First-principles data

1. 3C-SiC, interstitial Na (Na_i), q = +1: DFT-PBEsol interatomic separation r(Na-C) for the 4 C atoms closest to Na 1.99 Å, Na–C bond-stretching stiffness for each of the 4 C atoms closest to Na 11.8 eV/Å², interatomic separation r(Na-Si) for the 6 Si atoms closest to Na 2.32 Å, Na–Si bond-stretching stiffness for each of the 6 Si atoms closest to Na 7.5 eV/Å²
2. cubic diamond (C), Na substitutional (Na_C), neutral defect with 3 unpaired electrons: DFT-PBEsol (remark: from a small supercell, whose images affect the defect strongly) interatomic separation r(Na-C) for the 3 C atoms closest to Na 1.88 Å, interatomic distance r(Na–C) to the 4th closest C atom 1.92 Å